{"formula": "unpassivated germanium (100) in the p(2×2) tilted-dimer structure", "case": "surface Ge atom (bonded to 3 Ge, and to N of the adsorbate; 0.4 Å below the adsorbate-free surface's top heavy atom; one of 3 alike) beside reacted Sn(NMe2)4 (split into C6H18N3Sn (on Ge) and C2H6N (on Ge)), coverage 0.78 per nm²", "xc": "r²SCAN ΔSCF on r²SCAN+rVV10 geometries", "remark": "its lab check passed, but had no case like this; a 3p hole stands in for the 3d one; other products may be lower", "Ge 3d5/2 core ionization energy (relative to the vacuum level of the surface with no adsorbate, calibrated using one experimental peak) [eV]": 34.13, "E_B(Ge 3d5/2) − E_B(substrate Ge 3d5/2) [eV]": 0.33, "Ge 3d5/2 initial-state shift vs. the substrate line [eV]": 0.14, "Ge 3d5/2 final-state shift vs. the substrate line [eV]": 0.19}